corundum (alumina), interstitial N atom, charge 0, spin 1/2, about C1 symmetry, nucleus: O with 4 Al at 1.81 to 2.04 Å, 3.3 Å from the atom with the most spin; HSE06; isotropic ¹⁷O hyperfine coupling a: -12.9 MHz; axial ¹⁷O hyperfine coupling b (A∥ = a + 2b): -4.94 MHz; quadrupole coupling eQVzz/h of ¹⁷O: 3.41 MHz; field-gradient asymmetry η: 0.08; net spin on the atom (in its Voronoi cell): 0.026 electrons; net s spin on the atom (in its PAW sphere): 0.002 electrons
isolated neutral Cr–Ag atom pair, lowest-energy electronic state found; scalar-relativistic r²SCAN; energy of the next electron configuration found above the lowest (0.9 Å apart): 0.37 eV; energy of the next electron configuration found above the lowest (1 Å apart): 0.36 eV; energy of the next electron configuration found above the lowest (1.1 Å apart): 0.28 eV; energy of the next electron configuration found above the lowest (1.2 Å apart): 0.01 eV; energy of the next electron configuration found above the lowest (1.3 Å apart): 0.22 eV; energy of the next electron configuration found above the lowest (1.4 Å apart): 0.80 eV
bare Pt(111), one impact of a neutral 14.3 eV Xe atom, incident at 45° from the normal, on a line that passes 1.34 Å from Pt at the top and 1.03 Å from Pt at the top, slab at 0 K; r²SCAN molecular dynamics (remark: not checked against measurements; one trajectory, not a mean); kinetic energy of the reflected Xe: 7.08 eV; share of its energy that the reflected Xe keeps: 49.5 %; exit angle of the reflected Xe (from the normal): 46 degrees; scattering angle of the reflected Xe (from its incident direction): 90 degrees
amorphous SiO₂ surface with 4.1 OH groups per nm², band of the O-H stretch of hydrogen-bonded OH bonded to Si (one mode per cell) at the reacting site before the step O-H* + Si(nPr)(OMe)3 → O-Si(nPr)(OMe)2* + MeOH, A_cell = 1.5 nm²; PBEsol (remark: one small patch, and a learned potential made the glass); mean length of the stretching bonds: 0.991 Å
the aqueous equilibrium [Ti(OH)4(H2O)2] + H2PO2⁻ + H⁺ ⇌ [Ti(H2PO2)(OH)3(H2O)2] + H2O, ligand, in any protonation state: hypophosphite; PBE0-D3(BJ)/SMD//B3LYP-D4 with 12 explicit outer waters (remark: not checked against measurements, and ωB97M-V/SMD's mean absolute error on binding constants is 1.8 log units); log10 of the equilibrium constant at 25 °C: 8.3
gas-phase dissociation SiCl3(NEt2)⁻ → SiCl2(NEt2)⁻ + Cl; ωB97M-V//ωB97X-D3(BJ) (remark: not checked against measurements); dissociation energy at 0 K: 2.61 eV
an adlayer of atomic P on Ru(0001), 1.02 nm² cell; rev-vdW-DF2; mean formation energy per adsorbate (1.0 per nm², against PH3(g) and H2(g)): -2.26 eV; mean formation energy per adsorbate (3.9 per nm², against PH3(g) and H2(g)): -2.18 eV; mean formation energy per adsorbate (5.9 per nm², against PH3(g) and H2(g)): -2.05 eV; mean formation energy per adsorbate (7.9 per nm², against PH3(g) and H2(g)): -2.01 eV; mean formation energy per adsorbate (9.8 per nm², against PH3(g) and H2(g)): -1.87 eV; mean formation energy per adsorbate (11.8 per nm², against PH3(g) and H2(g)): -1.71 eV
β-Si3N4 in P63/m, Al on Si's site next to Si on N's site, charge +4, Cs symmetry, local vibrational mode: the highest of 3, mostly of atoms other than the defect's Al, in a phonon gap; PBEsol at r²SCAN's lattice (remark: its lab check passed, but had no case like this); harmonic wavenumber: 789 cm-1
clean Ir(111), surface Ir atom (bonded to 9 Ir, and to O of the adsorbate; 0.1 Å above the adsorbate-free surface's top heavy atom) beside intact adsorbed SiMe3(OMe), adsorbed at a surface density of 0.98 × 10¹⁴ per cm²; r²SCAN+rVV10; shortest bond length Ir-Ir: 2.71 Å; longest bond length Ir-Ir: 2.73 Å; bond length Ir-O (to the adsorbate): 2.38 Å
a-InGaZnO₄ (cooled at 270 K/ps) with interstitial O, at a site where it rests at charge 0 as a peroxide ion, with O bonded to Ga at 1.98 Å, Ga at 2.12 Å, and O bonded to In at 2.09 Å, In at 2.22 Å; DD-PBE0 (remark: a learned potential made the glass; not checked against measurements, and a related check on crystals missed; a single hole may be bound too weakly; one site in one model; a lower form of another sort isn't counted); transition level below conduction band (0/-1): 1.13 eV; transition level below conduction band (-1/-2): 2.21 eV; transition level above valence band (0/-1): 2.17 eV; transition level above valence band (-1/-2): 1.08 eV
gas-phase dissociative electron attachment e⁻ + Zr(SiH3)(OMe)3 → Zr(SiH3)(OMe)2 + OCH3⁻; PBE0-D3(BJ)//ωB97X-D3(BJ) (remark: not checked against measurements); thermochemical threshold energy at 0 K: 3.58 eV
boron arsenide in #216, antiphase boundary with (110) as its boundary plane, after in-plane rigid-body translation from the ideal structure, 3% compressive strain normal to the plane, including work against the constant stress; r2SCAN; expansion normal to the fault: -0.002 Å
aqueous cleavage of the Si-C bond of Si(OH)3-CH2Cl (a cluster model of a low-k film, as made or after a plasma) by acid hydrolysis with H3O⁺, microsolvated by 3 additional H2O, c(etchant) = 1 mol/L, direct path without an adduct; LC-ωPBE-D3(BJ)/SMD//B3LYP-D4 (remark: this method missed its lab check; probably too high, as the hydronium must stay beside the bond); Gibbs energy barrier at 25 °C (largest rise from the reactants or any minimum reached first): 201.0 kJ/mol; log10 of the Eyring rate per bond in s⁻¹ (25 °C, 1 mol/L of etchant): -22.4
gas-phase reaction Sr(NH2)2 → Sr(NH2) + NH2; a collision-limit estimate on CCSD(T)//PBE0-D3(BJ) (remark: not checked against measurements); log10 of an upper bound on the high-pressure rate constant in s⁻¹ (200 °C): -16.5; log10 of an upper bound on the high-pressure rate constant in s⁻¹ (300 °C): -10.8; log10 of an upper bound on the high-pressure rate constant in s⁻¹ (400 °C): -6.7
S-site-doped 2H-MoS₂ (P63/mmc) with an atomic ratio As/(S + As) of 1% (3.7×10²⁰ cm⁻³), neutral dopants periodically arranged in the layered bulk, cell fixed to the undoped r2SCAN+rVV10 one, spin-orbit interaction omitted; r²SCAN on r²SCAN+rVV10 geometries (remark: the same calculation in HSE06 missed its lab check); optical effective mass of the holes: 0.811 m_e; unscreened plasma energy: 0.792 eV
slab of Pca2_1 Hf₀.₅Zr₀.₅O₂(001) in contact on both sides with the Si face of short-circuited CoSi₂(001) electrodes, 8 cation layers thick, ordered alloy, fluorite-type CoSi₂ strained to match the film, abrupt interfaces, single domain, polarization referenced to cubic fluorite; HSE06 band edges on the r²SCAN+rVV10 line-up (remark: this method missed its lab check; the electrode is strained by up to 5.1%); electron barrier (interface that the polarization points away from): 1.99 eV; electron barrier (interface that the polarization points toward): 1.89 eV; hole barrier (interface that the polarization points away from): 3.75 eV; hole barrier (interface that the polarization points toward): 3.85 eV
ScAl7N8 in Cm, interstitial Ti, an ordered alloy; HSE06 (remark: a lower state may be missing; this method missed its lab check on levels); zero phonon line (electron capture at charge +3): 3.03 eV; relaxation energy (electron capture at charge +3): 0.80 eV; mean phonon energy (electron capture at charge +3): 82 meV; lower bound on the Huang Rhys factor (electron capture at charge +3): 9.7; classical barrier to nonradiative capture (electron capture at charge +3): 1.54 eV; emission peak if radiative (electron capture at charge +3): 2.23 eV
Cu_4/CH₃–Si(111) (one CH₃ on each top-layer Si atom), most stable 3D or vertical isomer; r²SCAN+rVV10; shortest Cu-Cu distance within the cluster: 2.24 Å; shortest distance to a surface H atom: 1.91 Å; net Bader charge on the cluster: 0.02 e; net Hirshfeld spin moment on the cluster: 0.0 μB; adhesion energy against the free cluster frozen in this shape (positive if bound): 1.02 eV
CF/Co(0001), clean surface, 1.19 intact molecules per nm²; r²SCAN+rVV10; net Bader charge on the adsorbate: -0.56 e; work function change on adsorption: 0.05 eV; magnitude of the adsorbate's Hirshfeld spin moment: 0.19 μB
non-crystalline SiC hydrogenated to 42 at.% H (cell formula Si₄₀C₄₄H₆₀), reaction Si-Si + HCl → Si-Cl + H-Si of one molecule with one Si-Si bond, minimum from a search over such bonds; r²SCAN on r²SCAN+rVV10 geometries (remark: the same calculation in r2SCAN+rVV10 missed its lab check on reaction energies; the glass is a bond-switching model); reaction energy (from the free gas and the empty glass, negative if favourable): -0.68 eV
clean W(110), reaction MoCl5 → MoCl4* + Cl* at a full inhibitor layer of 1,2-ethanedithiol (bound by ethanedithiol → C2H4* + 2 S* + H2; 2.0 per nm²), less one molecule per cell,, slab cell with a surface area of 1.48 nm²; r²SCAN+rVV10 (remark: not checked against measurements; the inhibitors move aside, over an unknown barrier); transition-state energy (relative to the separated reactants): -5.14 eV; activation barrier (from the adsorbed state): 0.37 eV; shift of the transition-state energy by the inhibitor (inhibited less uninhibited surface, each at its best site): 1.62 eV; reaction energy (from the separated reactants to the adsorbed products): -6.33 eV
Al(CH3)BrCl adsorbed on Al/Sc-terminated Al3Sc(111); RPBE//rev-vdW-DF2 (remark: the same calculation in rev-vdW-DF2 missed its lab check; some starts fell apart, so it may be short-lived); adsorption energy (negative if bound): -0.91 eV; formation energy (against Al(s), HBr(g), CH4(g), HCl(g) and H2(g)): -2.33 eV
the reaction NbI5* + SiCl3* → NbI4* + SiCl3I* on Si-terminated NbSi2(10-12); r²SCAN+rVV10//rev-vdW-DF2 (remark: this method puts whole depositions too far uphill; the surface itself rearranges); reaction energy (each species adsorbed separately): -0.47 eV
gaseous CH2=C=O, name: ketene; B2GP-PLYP-D3(BJ)//ωB97X-D3(BJ); vertical ionization energy: 9.70 eV; adiabatic ionization energy: 9.50 eV
gaseous GeH(OMe)2, name: hydridodimethoxogermanium; B2GP-PLYP-D3(BJ)//ωB97X-D3(BJ) (remark: not checked against measurements); vertical ionization energy: 8.07 eV; adiabatic ionization energy: 6.95 eV; vertical electron affinity: 1.11 eV; adiabatic electron affinity: 2.04 eV; anion vertical detachment energy: 2.70 eV
CHCHCHC* dissociation to CCHCHC* + H* on the NiAl(110) surface exposing both Al and Ni; r²SCAN+rVV10//rev-vdW-DF2 (remark: the same calculation in rev-vdW-DF2 missed its lab check); activation barrier from the adsorbed reactant: 0.76 eV
amorphous Si₂N₂O substrate exposing 1.7 NH₂, 3.4 OH and 3.4 NH sites per square nanometer, reaction N-H* + GeCl4 → N-GeCl3* + HCl, slab cell with a surface area of 1.18 nm²; ωB97M-V//r²SCAN+rVV10 (remark: r2SCAN+rVV10 missed its lab check on barriers; its edge-sharing tetrahedra may be unusually reactive; one patch of a glass that a learned potential made; the slab has a lower form); transition-state energy (relative to the separated reactants): 0.06 eV
amorphous indium-zinc oxide (1:1 In:Zn), Zn atom (bonded to 4 O at 1.97 to 2.02 Å), pristine structure from quench run 4; LAK on r²SCAN geometries (remark: such values missed their lab check; a learned potential made the glass); quadrupole coupling C_Q of ⁶⁷Zn: 32.6 MHz
bare Si(001)-(2×1) surface, biaxial strain −1.5%, neutral Ge atom on Si's site, lateral cell area of 2.29 nm²; HSE06-D3(BJ)//r²SCAN+rVV10 (remark: r2SCAN+rVV10 missed its lab check); segregation energy from the ninth atomic layer to the top atomic layer (negative if favourable): -0.35 eV; segregation energy from the ninth atomic layer to the second atomic layer (negative if favourable): -0.02 eV; segregation energy from the ninth atomic layer to the third atomic layer (between the dimer rows) (negative if favourable): -0.04 eV; segregation energy from the ninth atomic layer to the third atomic layer (under a dimer row) (negative if favourable): 0.04 eV; segregation energy from the ninth atomic layer to the fourth atomic layer (between the dimer rows) (negative if favourable): -0.04 eV; segregation energy from the ninth atomic layer to the fourth atomic layer (under a dimer row) (negative if favourable): 0.03 eV
layer of Br* adatoms on Si-terminated HfSi(210) (axis convention b < c < a), lateral cell area: 1.07 nm²; rev-vdW-DF2 (remark: not checked against measurements; at best metastable in rev-vdW-DF2; may be far too high, as forms that rebuild the surface were set aside); mean formation energy per adsorbate (11.2 per nm², against Br2(g)): -1.23 eV
amorphous phase of In-Ga-Zn-O with 4:2:3 cation stoichiometry, O atom (neighbours In at 2.07 Å (which has 4 O), In at 2.08 Å (5 O), In at 2.10 Å (6 O); 3.32 Å from the defect) at an O vacancy (charge +1; the missing O was bonded to 3 In; nearest metals In at 2.1 Å, In at 2.1 Å, In at 2.5 Å, Zn at 2.9 Å and In at 3.3 Å); r2SCAN (remark: a learned potential made the glass; it may ionize in a larger cell; this form is never the stable one in HSE06); net s spin on the atom (in its PAW sphere): 0.007 electrons; net p spin on the atom (in its PAW sphere): 0.050 electrons
coherent periodic TiO₂/ZrO₂ multilayer in the anatase structure with (001)-oriented layers, 2 and 2 cation planes in turn, stress-free, space group P21/m, the ideal anatase cell's axes a ≤ b, single domain at 0 K and fixed strain; r²SCAN+rVV10 with PBEsol's Born charges and ε∞ (remark: this method missed its lab check); lowest principal static permittivity: 12.9; middle principal static permittivity: 28.0; highest principal static permittivity: 38.5